Simulation summary

With HSE06-D3(BJ)//r2SCAN+rVV10, we obtain for the etch step (*Ge)SiF3 → *GeF + SiF2(g) (SiF2 leaving; once the site has reacted with 2 F2; Ge in place of three of the site's Si neighbours) on (2×1) Si(100) with F on every dimer atom, one each (in-plane supercell area: 1.18 nm2) (remark: r2SCAN+rVV10 missed its lab check on barriers; a higher saddle may lie on the way; the saddle may be that of another motion) an energy barrier of 2.85 eV, a reverse activation energy from an intermediate of 1.00 eV and an overall barrier height with desorption, max(E$_{j}$ − E$_{i}$) for state j after state i of 3.38 eV.

Calculations on CH$_{3}$N(C)CHCN(CH$_{2}$)CH$_{3}$(ads) → CH$_{3}$N(C)CHCN(CH)CH$_{3}$(ads) + H(ads) on the Co(0001) surface with RPBE//rev-vdW-DF2 (remark: not checked against measurements) yield a Δ$_{r}$E for separately adsorbed species of -0.26 eV.

Calculations on the Sn$_{Hf}$–O$_{i}$ pair in baddeleyite-type HfO$_{2}$ (C1 geometry, q = +1) with r2SCAN yield a d(O–O) at the defect of 1.404 angstrom and a total spin moment m$_{spin}$ of 1 μ_B.

With LAK on r2SCAN geometries, we obtain for an O atom (bonded to 1 In and 2 Ga at 1.82 to 2.24 Å) in non-crystalline In–Ga–Zn oxide with [In]:[Ga]:[Zn] = 2:2:1 (non-defective cell, melt-quench realization 2) (remark: such values missed their lab check; a learned potential made the glass) a ¹⁷O quadrupolar coupling constant C_Q of 4.20 MHz.

Calculations on the Σ19 (532)[-111] symmetric tilt grain boundary in fcc Rh with LAK + Landauer transport (remark: the same calculation in r2SCAN missed its lab check) yield a specific resistance of 0.425 fΩ m², a mean probability of electron backscattering at the interface of 49.8 % and a ballistic Landauer conductance per unit area of 1.170 ×10¹⁵ S/m².

Calculations on gaseous OsCl3 (name: osmium trichloride) with ωB97X-D3(BJ) yield an ω$_{harm}$ (mode 1 of 6, numbered by increasing wavenumber) of 52 cm⁻¹, an ω$_{harm}$ (mode 2 of 6, numbered by increasing wavenumber) of 97 cm⁻¹, an ω$_{harm}$ (mode 3 of 6, numbered by increasing wavenumber) of 101 cm⁻¹, an ω$_{harm}$ (mode 4 of 6, numbered by increasing wavenumber) of 406 cm⁻¹, an ω$_{harm}$ (mode 5 of 6, numbered by increasing wavenumber) of 415 cm⁻¹ and an ω$_{harm}$ (mode 6 of 6, numbered by increasing wavenumber) of 442 cm⁻¹.

Calculations on a shorted metal-ferroelectric-metal structure of Pca2_1 Hf$_{0.5}$Zr$_{0.5}$O$_{2}$(001) with Ta-terminated TaN(111) as top and bottom electrodes (8 cation planes thick, ordered alloy, rock-salt TaN strained to fit the film, abrupt single-domain model, polarization counted from cubic fluorite, polarized from bottom to top, with one O vacancy in the outermost layer at the bottom interface, one per 79 Å², neutral cell, planes counted from the interface that the polarization points away from) with r2SCAN+rVV10 (remark: not checked against measurements; an electrode reconstructed) yield a cation ⟨q$_{Bader}$⟩ in cation layer 1 of 2.29 e, a cation ⟨q$_{Bader}$⟩ in cation layer 2 of 2.66 e, a cation ⟨q$_{Bader}$⟩ in cation layer 3 of 2.67 e, a cation ⟨q$_{Bader}$⟩ in cation layer 4 of 2.67 e, a cation ⟨q$_{Bader}$⟩ in cation layer 5 of 2.67 e and a cation ⟨q$_{Bader}$⟩ in cation layer 6 of 2.67 e.

Calculations on a Si$_{i}$ center in 2H-WS$_{2}$ with HSE06 (remark: this charge state isn't settled) yield a nearest-neighbour Si–S distance, charge state -2 of 1.93 angstrom.